## FLi4O4V [Cc]
GGA-PBE results
magnetization M: 0.00 μB per atom

## Au3Cd [I4/mmm]
r²SCAN results
magnetization M: 0.00 μB per atom

## As2BCu3Mn3 [P-62m]
r²SCAN results
magnetization M: 0.00 μB per atom

## CuPt3Sb2Ti3 [P3m1]
r²SCAN results
remark: the magnetic order is undecided
magnetization M: 0.10 μB per atom

## P3RuTi2 [R-3c]
r²SCAN results
magnetization M: 0.00 μB per atom

## BiCaNa [Pnma]
r²SCAN results
magnetization M: 0.00 μB per atom

## Mg2PdSr [Cmcm]
r²SCAN results
magnetization M: 0.00 μB per atom

## GaS4Se4Zr4 [F-43m]
GGA-PBE results
magnetization M: 0.00 μB per atom

## CsCuF6Mn [P-1]
r²SCAN+U results
magnetization M: 0.33 μB per atom

## AsAt3Ba3 [I4132]
r²SCAN results
magnetization M: 0.00 μB per atom

## BaMg2P2 [P-3m1]
HSEsol results
magnetization M: 0.00 μB per atom

## Cl6Cs2Sb [P-3m1]
r²SCAN results
magnetization M: 0.00 μB per atom

## CdF6Pd [R-3]
r²SCAN results
magnetization M: 0.00 μB per atom

## AlCl7KSb [Cc]
GGA-PBE results
magnetization M: 0.00 μB per atom

## Mn2P2Zr [I4/mmm]
r²SCAN results
magnetization M: 0.00 μB per atom

## NiAs-type scandium monotelluride
r²SCAN results
magnetization M: 0.00 μB per atom

## N2SnSr [I-42d]
GGA-PBE results
magnetization M: 0.00 μB per atom

## Be4Ni5P [R-3m]
r²SCAN results
magnetization M: 0.00 μB per atom

## arsenic trioxide (As2O3) [P2/c]
GGA-PBE results
magnetization M: 0.00 μB per atom

## H7Li2Nb [Amm2]
r²SCAN results
magnetization M: 0.00 μB per atom

## EuInPt3 [R-3m]
GGA-PBE results
magnetization M: 0.00 μB per atom

## Dy2Ir5B2 [R-3m]
GGA-PBE results
remark: 4f moments left out
magnetization M: 0.00 μB per atom

## K2SnTe5 [I4/mcm]
r²SCAN results
magnetization M: 0.00 μB per atom

## Nb2VCAs [Cmcm]
r²SCAN results
magnetization M: 0.00 μB per atom